[ωB97M-V//ωB97X-D3(BJ)] gas-phase dissociation ZrCl4(OMe2) → ZrCl4 + Me2O (remark: not checked against measurements): bond dissociation energy at 0 K = 0.77 eV
[ωB97M-V//ωB97X-D3(BJ)] the gas-phase dissociation ZrF3(NMe2) → ZrF3 + NMe2 (remark: not checked against measurements): bond dissociation energy at 0 K = 3.84 eV
[PBE0-D3(BJ)//ωB97X-D3(BJ)] splitting of a free RuF3(NH2) molecule into neutral RuF2(NH2) and F fragments (remark: not checked against measurements; a ground state's spin is unsure): bond dissociation energy at 0 K = 3.58 eV
[r2SCAN-D4//ωB97X-D3(BJ)] gas-phase dissociation InCl2(OtBu) → InCl(OtBu) + Cl (remark: not checked against measurements): bond dissociation energy at 0 K = 3.63 eV
[r2SCAN-D4//ωB97X-D3(BJ)] the gas-phase dissociation MnI3 → MnI2 + I (remark: not checked against measurements): bond dissociation energy at 0 K = 1.01 eV
[PBE0-D3(BJ)//ωB97X-D3(BJ)] the gas-phase dissociation As(O)H2 → As(O)H + H (remark: not checked against measurements): bond dissociation energy at 0 K = 1.78 eV
[CCSD(T)//ωB97X-D3(BJ)] the gas-phase dissociation (CF3)2CHOH → CF3CH(O)CF3 + H, parent molecule: hexafluoroisopropanol (remark: not checked against measurements): bond dissociation energy at 0 K = 4.71 eV
[r2SCAN-D4//ωB97X-D3(BJ)] gas-phase dissociation SiMe2Br2 → SiMe2Br + Br (remark: not checked against measurements): bond dissociation energy at 0 K = 4.07 eV
[PBE0-D3(BJ)//ωB97X-D3(BJ)] splitting of a free CdCl2 molecule into neutral CdCl and Cl fragments (remark: not checked against measurements): bond dissociation energy at 0 K = 3.84 eV
[B2GP-PLYP-D3(BJ)//ωB97X-D3(BJ)] the gas-phase dissociation IrCp(N2) → Ir(N2) + Cp (remark: not checked against measurements): bond dissociation energy at 0 K = 3.63 eV
[r2SCAN-D4//ωB97X-D3(BJ)] the gas-phase dissociation RuMe2 → RuMe + CH3 (remark: not checked against measurements): bond dissociation energy at 0 K = 2.30 eV
[r2SCAN-D4//ωB97X-D3(BJ)] gas-phase dissociation SiEt3 → SiEt2 + C2H5 (remark: not checked against measurements): bond dissociation energy at 0 K = 2.58 eV
[PBE0-D3(BJ)//ωB97X-D3(BJ)] splitting of a free SiCl4 molecule into neutral SiCl3 and Cl fragments (remark: not checked against measurements): bond dissociation energy at 0 K = 4.55 eV
[r2SCAN-D4//ωB97X-D3(BJ)] splitting of a free LuOCl molecule into neutral LuO and Cl fragments (remark: not checked against measurements): bond dissociation energy at 0 K = 4.50 eV
[B2GP-PLYP-D3(BJ)//ωB97X-D3(BJ)] gas-phase dissociation RuCp(CO) → Ru(CO) + Cp (remark: not checked against measurements): bond dissociation energy at 0 K = 3.74 eV
[ωB97M-V//ωB97X-D3(BJ)] splitting of a free SeO2Br2 molecule into neutral SeO2Br and Br fragments (remark: not checked against measurements): bond dissociation energy at 0 K = 1.37 eV
[r2SCAN-D4//ωB97X-D3(BJ)] gas-phase dissociation Ge(allyl)Me3 → Ge(allyl)Me2 + CH3 (remark: not checked against measurements): bond dissociation energy at 0 K = 3.12 eV
[PBE0-D3(BJ)//ωB97X-D3(BJ)] splitting of a free NbCl5(CO) molecule into neutral NbCl4(CO) and Cl fragments (remark: not checked against measurements): bond dissociation energy at 0 K = 2.82 eV
[ωB97M-V//ωB97X-D3(BJ)] gas-phase dissociation GaH2Me → GaH2 + CH3 (remark: not checked against measurements): bond dissociation energy at 0 K = 3.22 eV
[PBE0-D3(BJ)//ωB97X-D3(BJ)] splitting of a free ZrI4 molecule into neutral ZrI3 and I fragments (remark: not checked against measurements): bond dissociation energy at 0 K = 3.42 eV
[CCSD(T)//ωB97X-D3(BJ)] splitting of a free SiFCl2I molecule into neutral SiFClI and Cl fragments (remark: not checked against measurements): bond dissociation energy at 0 K = 4.67 eV
[ωB97M-V//ωB97X-D3(BJ)] splitting of a free AlH3(NH3) molecule into neutral AlH2(NH3) and H fragments (remark: not checked against measurements): bond dissociation energy at 0 K = 3.83 eV
[ωB97M-V//ωB97X-D3(BJ)] the gas-phase dissociation AlMeI2 → AlMeI + I (remark: not checked against measurements): bond dissociation energy at 0 K = 3.53 eV
[PBE0-D3(BJ)//ωB97X-D3(BJ)] the gas-phase dissociation GaCl2(AsH3) → GaCl(AsH3) + Cl (remark: not checked against measurements): bond dissociation energy at 0 K = 2.36 eV